Calculated properties

Task: estimate the DFT (r2SCAN) result for an O atom (bonded to 2 In and 2 Ga; 3.40 Å from the defect) at an O vacancy holding one H (charge +1; as H on metal; the missing O was bonded to 2 In and 1 Ga; nearest metals Ga at 1.9 Å, In at 2.0 Å, In at 2.1 Å, Ga at 3.4 Å and In at 3.6 Å) in a-In-Ga-O (cation ratio In:Ga = 2:1) (remark: such values missed their lab check; a learned potential made the glass).
Answer: NQCC C_Q for ¹⁷O -2.76 MHz and EFG tensor asymmetry 0.82

Task: estimate the rev-vdW-DF2 result for CH3Cl* on Si-terminated TaSi2(10-12) (remark: this method missed its lab check).
Answer: ΔE_ads (negative for stable adsorption) -0.35 eV and formation energy referenced to gas-phase CH4, HCl and H2 0.49 eV